{"formula": "amorphous Y2O3", "case": "one N2 molecule, at one cell's bottleneck, in a ring of 4 Y and 4 O atoms, centred 1.33 Å from the nearest atom of the undisturbed glass, closest contact N to O 2.00 Å", "xc": "r²SCAN+rVV10", "remark": "not checked against measurements; a learned potential made the glass; bonds of the glass change; the gas is partly an ion, which semilocal DFT favours; a lower path may be missing; counted from a lower form of the glass", "diffusion barrier (highest point on the lowest-barrier path through the glass, relative to the lowest-energy site) [eV]": 3.32}
{"formula": "a-GeS2", "case": "one Ne atom, at one cell's bottleneck, in a ring of 9 Ge and 8 S atoms, centred 2.4 Å from the nearest atom of the undisturbed glass, closest contact Ne to S 2.84 Å", "xc": "r²SCAN+rVV10", "remark": "not checked against measurements; a learned potential made the glass; a lower site may be missing; the top is approximate, as no saddle converged", "diffusion barrier (highest point on the lowest-barrier path through the glass, relative to the lowest-energy site) [eV]": 0.38}